DFT results

PET-OMat-S (machine-learned potential) predicts that the (111) L12 MnPt<sub>3</sub> surface (Pm-3m) (8.9-Å-thick slab) has a surface energy per unit area of 1.6 J/m².

PBEsol predicts that the (11-20) CdZnSe<sub>2</sub> surface (P3m1) (8.4-Å-thick slab) (remark: doubtful: it includes the strain energy of another functional's geometry) has a surface energy per unit area of 0.3 J/m².

PBE gives the (110) W surface (4.5-Å-thick slab) (remark: doubtful: it includes the strain energy of another functional's geometry) a surface energy per unit area of 3.1 J/m². When W (Im-3m) is measured, the mean surface energy is 2.9 J/m².

PBE gives the (10-10) TaN surface (P6<sub>3</sub>/mmc) (5.1-Å-thick slab) a surface energy per unit area of 2.1 J/m².

PBEsol predicts that the (001) TiNiGe surface (Pnma) (14.1-Å-thick slab) has a surface energy per unit area of 2.6 J/m².

optB86b-vdW gives the (110) surface of chalcopyrite ZnGeAs2 (I-42d) (10.2 Å film) (remark: doubtful: it includes the strain energy of another functional's geometry) a surface energy per unit area of 0.8 J/m².

r2SCAN+SOC predicts that the (001) surface of rock-salt HfN (Fm-3m) (13.5 Å film) (remark: doubtful: it includes the strain energy of another functional's geometry) has a surface energy per unit area of 1.6 J/m².

PBEsol gives the (100) surface of Zr5CN4 (C2/m) (18.7 Å film) a surface energy per unit area of 2.9 J/m².

r2SCAN+rVV10 predicts that the (100) IrPtSi<sub>2</sub> surface (Pmn2<sub>1</sub>) (3.5-Å-thick slab) (remark: doubtful: it includes the strain energy of another functional's geometry) has a surface energy per unit area of 1.8 J/m².

PBEsol predicts that the (10-10) hexagonal NiSe surface (P6<sub>3</sub>/mmc) (6.3-Å-thick slab) has a surface energy per unit area of 0.6 J/m².

rev-vdW-DF2 gives the (001) surface of ScZr2C3 (I4/mmm) (20.8 Å film) (remark: doubtful: it includes the strain energy of another functional's geometry) a surface energy per unit area of 1.9 J/m².

PET-OMat-S (machine-learned potential) gives the (010) GeSiO<sub>4</sub> surface (Cmmm) (9.2-Å-thick slab) a surface energy per unit area of 1.0 J/m².

PBEsol predicts that the (001) surface of Cr (Im-3m) (4.2 Å film) (remark: doubtful) has a surface energy per unit area of 3.8 J/m². As measured, Cr (bcc, Im-3m) has a mean surface energy of 2.2 J/m².

PBEsol+D3(BJ) gives the (100) In<sub>2</sub>AlP<sub>2</sub>Sb surface (Imm2) (10.5-Å-thick slab) (remark: doubtful: it includes the strain energy of another functional's geometry) a surface energy per unit area of 0.9 J/m².

r2SCAN gives the (11-20) wurtzite CdS surface (P6<sub>3</sub>mc) (8.3-Å-thick slab) (remark: doubtful: it includes the strain energy of another functional's geometry) a surface energy per unit area of 0.4 J/m².

SevenNet-0 (machine-learned potential) gives the (101) surface of MoCo (P4/mmm) (4.3 Å film) a surface energy per unit area of 2.0 J/m².